Computed values

Within r2SCAN meta-GGA, Y₃Ir₇Zn₂ (#166) is found to have a ⟨q_Bader⟩(Y) of 1.79 e, a ⟨q_Bader⟩(Ir) of -0.85 e and a ⟨q_Bader⟩(Zn) of 0.29 e.
Mg3Rh4Zn (R-3m) was studied in r2SCAN meta-GGA, where its number of 4d electrons per rhodium atom in filled states equals 8.8, its occupied Rh 4d band center relative to the Fermi level equals -1.78 eV, its number of 3d electrons per zinc atom in filled states equals 10 and its occupied Zn 3d band center relative to the Fermi level equals -6.57 eV.
Pm₅Sm₃N₈ (#166) was studied in HSE06 hybrid DFT (remark: 4f levels left out), where its calculated bandgap equals 0.63 eV.
Within r2SCAN meta-GGA, Fe₆NiRh₅ (#71) is found to have a Fe 3d partial density of states at the Fermi level per eV per Fe atom of 1.08, a Ni 3d partial density of states at the Fermi level per eV per Ni atom of 1.51 and a Rh 4d partial density of states at the Fermi level per eV per Rh atom of 0.27.